DFT results

Tb2O2Se (terbium oxyselenide) [P-3m1, trigonal]
functional: DFT (r2SCAN)
remark: 4f levels left out
ΔE_hull: 0.0 meV atom⁻¹
calculated density: 8.13 g/cm3

ordered ZnI1.5Br0.5 [Pmm2, orthorhombic]
functional: r2SCAN+rVV10
formation energy from the elements: -0.75 eV per atom

K2MgHfSe4 [P2/m]
functional: r2SCAN+rVV10
principal EFG component V_zz at the Mg site: 0.69 ×10²¹ V/m²
EFG asymmetry parameter η at the Mg site: 0.10
magnitude of the Mg quadrupole coupling constant: 3.31 MHz
highest pure quadrupole resonance frequency of magnesium: 0.990 MHz
principal EFG component V_zz at the Hf site: -12.3 ×10²¹ V/m²
EFG asymmetry parameter η at the Hf site: 0.05

Nb4MoSn2Si [I4/mcm]
functional: DFT (r2SCAN)
mean Nb Bader volume: 16.1 Å^3
mean Mo Bader volume: 17.9 Å^3
mean Sn Bader volume: 21.6 Å^3
mean Si Bader volume: 16.5 Å^3

Ni13Sc4C4 [Cmmm, orthorhombic]
functional: DFT (r2SCAN)
formation energy from the elements: -0.31 eV per atom

Ag5IO6 [R-3c]
functional: DFT (r2SCAN)
ΔE_hull: 0.0 meV atom⁻¹
E_coh: 2.99 eV per atom
calculated density: 7.74 g/cm3
spin-orbit-corrected formation energy per atom: -0.255 eV per atom

La6C2NS3 [C2/m, monoclinic]
functional: DFT (r2SCAN)
modulus of rigidity: 51.5 GPa
elastic modulus: 131 GPa
Poisson's ratio ν: 0.27
calculated density: 5.82 g/cm3
K: 94.5 GPa
elastic anisotropy (universal index): 0.39

Ag2TeO4 (silver tellurate) [Pbam, orthorhombic]
functional: DFT (r2SCAN)
N(E_F): 0.035 per eV per atom

FeCaTeO6 [P-31c, trigonal]
functional: r2SCAN+U
B/G ratio: 2.11
speed of sound (longitudinal): 6.12 km/s
shear wave velocity: 3.30 km/s
average sound velocity: 3.68 km/s
Θ_D: 470 K
amorphous limit of the lattice thermal conductivity: 1.3 W m-1 K-1

Cu2Rh5Cr [I4/mmm, tetragonal]
functional: DFT (r2SCAN)
lightness in the CIE L*a*b* color space: 88
CIE 1976 a* coordinate: 1
b*: 2
C* value in CIELAB color space: 2

Cu3Ba2Si5 [Ibam, orthorhombic]
functional: DFT (r2SCAN)
real part of the dielectric function at 633 nm: 3.2
imaginary part of the dielectric function at 633 nm: 18

BaMgSn3 [I4mm]
functional: DFT (r2SCAN)
volume: 31.1 Å³/atom